[PBE+D3(BJ)] ordered Ga₀.₅Al₀.₅N (P3m1, trigonal), -1% biaxial strain in the (0001) plane: computed band gap = 2.96 eV
[PET-OMAD-S (machine-learned potential)] Nb-Mo compound NbMo (Cmmm, orthorhombic): bulk elastic modulus = 202 GPa
[PET-MAD-S 1.6 (machine-learned potential)] Zn₃Rb₂GeAs₄ (C222, orthorhombic), -2% biaxial strain in the (001) plane: total energy per atom referenced to zero strain = 3.649 meV per atom, mean in-plane stress σ_∥ (positive = tensile) = -1.203 GPa
[LDA] SnMgO2 (P4mm): reciprocal of the direction-averaged inverse hole effective mass = 1.728 m₀
[rSCAN] TaSi2C3 (P3m1), -0.8% biaxial strain in the (0001) plane: DOS within ~0.4 eV of E_F = 0.194 states/eV per atom
[TPSS] GeSi2C2Sn (Imm2) (remark: doubtful: it includes the strain energy of another functional's geometry): heat of formation = 0.13 eV atom⁻¹
[PBE] Nb₃MoSe₈ (niobium molybdenum selenide) (Pmm2, orthorhombic), +3% biaxial strain in the (010) plane, other dimensions held (remark: doubtful: the k-mesh, or the interpolation on it, may be too coarse): DOS within ~0.4 eV of E_F = 0.630 states/eV per atom
[optB88-vdW] ordered GaTe₀.₅Se₀.₅ (Cm, monoclinic): reciprocal of the direction-averaged inverse hole effective mass = 0.158 m₀
[PET-OMat-S (machine-learned potential)] Nb2TiN3 (P2/m) (remark: without LO-TO splitting): highest-frequency Γ mode without LO–TO splitting = 547 cm⁻¹
[PBE] ordered In₀.₄Al₀.₆N (R3̄m, rhombohedral), +2.4% biaxial strain in the (0001) plane, other dimensions held: reciprocal of the direction-averaged inverse hole effective mass = 0.800 m₀, total energy per atom referenced to zero strain = 18.27 meV per atom, mean in-plane stress σ_∥ (positive = tensile) = 11.52 GPa
[HSE06@PBE] LuInGa₂O₆ (lutetium indium gallium oxide) (P3̄m1, trigonal), -3% biaxial strain in the (0001) plane: computed band gap = 4.04 eV
[GFN1-xTB (tight binding)] ordered AlP₀.₂₅As₀.₅Sb₀.₂₅ (Pm, monoclinic), +2.4% uniaxial strain along [001]: volume per atom = 22.5 Å³ per atom
[PET-MAD-S 1.6 (machine-learned potential)] NaIn3 (Pm-3m): longitudinal wave velocity of the polycrystalline aggregate = 2.896 km s⁻¹, v_t (polycrystal) = 1.534 km s⁻¹, elastic Debye temperature θ_D = 174.3 K
[r2SCAN] Pt2NCl (P-4m2): D_calc = 11.77 g/cm^3, mean NN distance = 2.138 angstrom, cell parameter a = 3.082 angstrom, lattice constant c = 6.532 angstrom, mean distance d_avg of the 4 nearest atoms from the Cl site = 2.494 angstrom
[MACE-MPA-0 (machine-learned potential)] Cd5SSe4 (R3m) (remark: without LO-TO splitting): highest-frequency Γ mode without LO–TO splitting = 252 cm⁻¹
[PBEsol] Ti-Co-Ni compound Ti₄Co₅Ni (P4/mmm, tetragonal) (remark: doubtful): net spin moment = 0.36 Bohr magnetons per atom
[PBE] Pb7S4Se3 (R3m) (remark: doubtful): electron band mass = 0.14 m₀
[PBE] La₂CrO₆ (lanthanum chromium oxide) (I4̄2m, tetragonal): D_calc = 4.903 g/cm^3, mean NN distance = 2.000 angstrom, cell parameter a = 4.299 angstrom, lattice constant c = 15.61 angstrom, mean distance d_avg of the 4 nearest atoms from the Cr site = 1.653 angstrom
[PBEsol] TaTiN₂ (tantalum titanium nitride) (P6̄, hexagonal), -0.75% biaxial strain in the (0001) plane: perpendicular strain ε_⊥ along the (0001) normal = 0.325 %
[r2SCAN] BTiN₂Cl (I4̄m2, tetragonal): computed E_g^dir = 1.636 eV
[PBE] ordered Ga₀.₈₇₅Al₀.₁₂₅As (Cm, monoclinic), +2% biaxial strain in the (100) plane, other dimensions held: mean in-plane stress σ_∥ (positive = tensile) = 2.791 GPa
[SCAN] TaNbC (tantalum niobium carbide) (P2/m, monoclinic): DOS within ~0.2 eV of E_F = 0.253 states/eV per atom
[PBEsol] ordered BaZr₀.₅Ti₀.₅O₃ (Fm3̄m, cubic), started as R3m: total energy with respect to the Fm3̄m structure = 0.02 meV per atom
[PBE] C14 Mn₂Ta: DOS within ~0.4 eV of E_F = 1.459 states/eV per atom